LDA (VWN) gives cubic BaPdO3 (Pm-3m) (remark: doubtful: it includes the strain energy of another functional's geometry) an E − E(P63mc) of 122.7 meV per atom. mBEEF gives hexagonal CaAuAs (P-6m2) (remark: doubtful) an E − E(P63mc) of 28.37 meV per atom. Stillinger-Weber (force field) gives tetragonal ordered Cd0.5Zn0.5S (P-4m2) an E − E(P63mc) of -6.84 meV per atom.